orthorhombic Sc₂S₃(001)/cubic Gd₂O₃(110) stack by r²SCAN+rVV10 with HSE06 band edges (remark: 4f levels left out) -> valence band offset ΔEv (positive if lower in Gd₂O₃) 1.50 eV, conduction band offset ΔEc (positive if lower in Gd₂O₃) -1.96 eV
orthorhombic Cu₃Sn(100) deposited on trigonal ZrS₂(0001) by r²SCAN+rVV10 -> minimum interfacial distance 2.37 Å, interface dipole -0.67 eV
F in an interstitial site at the interface of a CoSi₂(001) film with a Si₀.₅Ge₀.₅(001) substrate, 1.62×10¹⁴ per cm² by r²SCAN (remark: another sort of site lies lower; the contact is strongly strained; a lone dopant may differ; an idealized interface; this method failed its lab check) -> ΔE (interstitial in Si₀.₅Ge₀.₅ interior minus main interface site) 1.33 eV, energy on the Ge site in the first atomic layer of Si₀.₅Ge₀.₅ relative to the main interface site -0.02 eV, energy of an interstitial at the interface relative to the main interface site 0.00 eV, ΔE (interstitial in CoSi₂ interior minus main interface site) 2.40 eV, energy for Co-site substitution in the CoSi₂ interior with respect to the main interfacial site 1.38 eV
tetragonal CoSn₂(101) deposited on trigonal AgScSe₂(10-10) by r²SCAN+rVV10 -> minimum interfacial distance 2.40 Å, interface dipole -0.43 eV